Formula; Space group; System; Functional; Remark; Result; expt.
AuIn3PAs3; Amm2, No. 38; on the lattice of GaIn3PAs3; vdW-DF-cx; -; density of states within about 0.2 eV of the Fermi energy 0.371 states/eV per atom; -
As2Se3; -; freestanding sheet, on the lattice of As2S3; PBE; -; VBM depth below vacuum 4.92 eV; -
WMoO6; Cmm2; started as Cmm2 (form 1); PET-OMAD-S (machine-learned potential); -; min. optical phonon freq. at Γ (imag. as negative) -57.14 1/cm; -
6H-SiC; -; started as P63mc; BLYP; doubtful: it includes the strain energy of another functional's geometry; total-energy difference E − E_R3m -0.27 meV/atom; -
PbZnSeTe; Fmmm; at 4 GPa; PBEsol; -; density of states within about 0.2 eV of the Fermi energy 0.432 states/eV per atom; -
ordered Hf1.5Zr0.5NbN3; P3m1, No. 156; +1.2% biaxial strain in the (0001) plane; r2SCAN; -; "density of states within about 0.4 eV of the Fermi energy 0.373 states/eV per atom; average in-plane stress (tensile positive) 5.574 GPa"; -
ZrC; Fm-3m, No. 225; on the lattice of TaC; PBE; -; bulk modulus 386 GPa; unstrained ZrC (NaCl type, Fm-3m): bulk modulus 227.9 GPa
ScTaFe3Pt3; P-4m2, No. 115; -; AM05; doubtful: it includes the strain energy of another functional's geometry; E_f -0.52 eV per atom; -
TiPdAl2; Fm-3m, No. 225; at 4.5 GPa; PBEsol; doubtful; magnetic moment per atom 0.29 μB per atom; -
MgSnO2; P4mm, No. 99; -; PBE+D3; -; volume 17.3 Å^3/atom; -
Sr2ZrPbO6; Amm2; -; PBE; -; average electron effective mass 0.26 mₑ; -
NbWAl6; P4/mmm; -; PET-MAD-S 1.6 (machine-learned potential); -; "G_Hill 87.38 GPa; Young's modulus E in the Hill approximation 215.7 GPa; c11 216.4 GPa; c12 139.9 GPa; c13 49.96 GPa; c33 303.2 GPa"; -
YGaAlN3; P3m1; -; r2SCAN; doubtful: it includes the strain energy of another functional's geometry; E_f -1.09 eV per atom; -
NbCo; Pm-3m, No. 221; +1% uniaxial strain along [111]; MACE-MPA-0 (machine-learned potential); -; volume 14.7 Å^3/atom; -
Sc2GaAlO6; R3; -; PBEsol; -; calculated band gap 4.25 eV; -
Mg4SnSiO8; P3m1; -; PET-OMat-S (machine-learned potential); -; volume 11.7 Å^3/atom; -
Ca2FeI6; Fm-3m, No. 225; -; PBE; doubtful: it includes the strain energy of another functional's geometry; E_f -0.80 eV per atom; -
CoPd2Pt; Cm; -; PBE; -; calculated band gap 0.00 eV; -
In2GaP3; Cm; Cm order; MACE-MPA-0 (machine-learned potential); -; "G_Hill 32.26 GPa; Young's modulus E in the Hill approximation 83.92 GPa; largest normal-mode wavenumber at the simulation cell's Brillouin-zone center 339.5 1/cm; ΔE relative to the Imm2 configuration 8.713 meV/atom"; -
KMoAl2F6; Fm-3m, No. 225; -; LDA; doubtful: it includes the strain energy of another functional's geometry; E_f -2.04 eV per atom; -
ScNi6AsP3; P-6m2, No. 187; -; rev-vdW-DF2; -; volume 12.4 Å^3/atom; -
ordered Sn0.25Si0.75O2; Pmm2, No. 25; -; SevenNet-l3i5+D3(BJ) (machine-learned potential); -; bulk modulus 262 GPa; -
SiPI; Ima2, No. 46; -; PET-MAD-S 1.6+D3(BJ) (machine-learned potential); doubtful: it relaxed to a cell whose proportions differ from the given one's by over 8%; min. optical phonon freq. at Γ (imag. as negative) 57.00 1/cm; -
α-Ti; P63/mmc; -; PBE; doubtful; mean carrier speed at the Fermi energy 2.524 10⁵ m/s; -